Within hybrid DFT (HSE06), silicon on the carbon site in β-SiC (3C polytype, charge +1, spin 1/2, about Cs symmetry, nucleus: C with 4 Si at 1.85 to 1.91 Å, 3.15 Å from the atom with the most spin, mean of 2 alike) is found to have a smallest-magnitude principal value of the ¹³C hyperfine tensor of 4.05 MHz, a principal ¹³C hyperfine coupling constant of intermediate magnitude of 4.44 MHz, a largest-magnitude principal component of the carbon-13 HFC tensor of 27.3 MHz and a core polarisation term of the ¹³C isotropic HFCC of -8.49 MHz.
A substitutional palladium atom in cubic diamond (C) (charge -1, spin 3/2, about Td symmetry, nucleus: C with 4 C at 1.49 to 1.56 Å, 2.58 Å from the atom with the most spin, mean of 12 alike) was studied in hybrid DFT (HSE06), where its smallest-magnitude principal value of the ¹³C hyperfine tensor equals -2.40 MHz, its principal ¹³C hyperfine coupling constant of intermediate magnitude equals -3.53 MHz, its largest-magnitude principal component of the carbon-13 HFC tensor equals -4.29 MHz and its core polarisation term of the ¹³C isotropic HFCC equals 0.62 MHz.